DFT results

compound & case & theory & remark & solution energy (taking up fluorite CeO2 and giving off rutile TiO2) [eV per Ce] & doping-induced shift of the dopant-side vacuum level relative to the far-side vacuum level [eV] \\
\hline
substrate-free ultrathin film of anatase-type TiO₂ (parent space group I41/amd, (101) orientation, 6 cation layers) & 2×1, bare, 1 Ce for Ti per cell (39 Å²), dopants in the topmost cation layer & r2SCAN on r2SCAN+rVV10 geometries & not checked against measurements & 1.062 & -1.47 \\